{"compound": "α-cristobalite SiO2(101) with 4.9 single silanols per nm²", "system": "band of the C-H stretch of CH bonded to two C and O (2 modes per cell) at the reacting site after the step O-SiMe3* + [AlMe2(OiPr)]2 → O-Al2Me3(OiPr)2* + SiMe4 (earlier: SiMe3(NMe2) binds at O-H and loses NMe2 as HNMe2), 1.6 nm² cell", "method": "PBEsol", "remark": "the product may have lower forms", "mean length of the stretching bonds [Å]": 1.108}